Computed values

When the Ta-V-Fe compound Ta2VFe3 in R-3m ((0001)-plane biaxial strain: +4.5%) is calculated with LDA, the magnetic moment per atom is 0.0 Bohr magnetons per atom. When Ba2IrN6 (barium iridium nitride) in Fm-3m is calculated with SCAN, the electronic DOS in a window of about ±0.2 eV centered on the Fermi energy is 1.214 states/eV per atom. When α-NbPt3 (+1% biaxial strain parallel to (100), zero out-of-plane strain) is calculated with r2SCAN, the average nearest-neighbor distance is 2.795 Å, the distance from platinum to the closest atom in its first coordination shell is 2.779 Å and the d_max from Pt to its first coordination shell is 2.878 Å. We ran LDA on Ge2 In2 O5 in P-3m1 and found that its calculated energy gap is 0.2 eV. When C2H10N2OTe3W in P21/c is calculated with r2SCAN+D3(BJ), the reciprocal of the direction-averaged inverse hole effective mass is 1.178 m_0. We ran PBEsol on the Mn-Ni compound MnNi5 in P-62m ((0001)-plane biaxial strain: -2.25%) and found that its electronic DOS in a window of about ±0.2 eV centered on the Fermi energy is 1.385 states/eV per atom, its electron spin polarization in an energy window around EF is -14.83 %, its highest spin moment of any atom is 2.720 μB, its energy difference ΔE with respect to the unstrained lattice is 14.17 meV/atom and its half-trace of the in-plane stress tensor (compression negative) is -10.05 GPa. When CaInVF6 (calcium indium vanadium fluoride) in P312 (+1% [0001] uniaxial strain) is calculated with r2SCAN, the magnetic moment per atom is 0.2 Bohr magnetons per atom. We ran AM05 on the V-Ta-Al compound V3Ta2Al in P4/mmm (cell parameters taken from V3W2Al) and found that its electronic DOS in a window of about ±0.2 eV centered on the Fermi energy is 0.917 states/eV per atom. We ran r2SCAN+rVV10 on C4H6N4O3Se2 in P-1 (P = 2 GPa) and found that its mean atomic volume is 10 Å3/atom. When Fe6Si (iron silicide) in R-3m is calculated with MACE-MPA-0 (machine-learned potential), the Hill shear modulus is 84.50 GPa, the polycrystalline Young's modulus (Hill) is 219.9 GPa, the single-crystal elastic constant C11 is 325.8 GPa, the single-crystal elastic constant C12 is 132.9 GPa, the single-crystal elastic constant C13 is 100.1 GPa and the single-crystal elastic constant C33 is 340.8 GPa. When Ba2 Ca1 Cu2 O8 Tl2 in I4/mmm is calculated with LDA, the electronic DOS in a window of about ±0.4 eV centered on the Fermi energy is 0.148 states/eV per atom. We ran vdW-DF-cx on CoPdNiSi6 (cobalt palladium nickel silicide) in P3m1 and found that its electronic DOS in a window of about ±0.2 eV centered on the Fermi energy is 0.214 states/eV per atom.